Computed values

r2SCAN meta-GGA run on GaScZnO4 (space group P2/m, No. 10) finished: hole self-trapping energy = 0.47 eV, depth of the self-trapped hole's level = 1.25 eV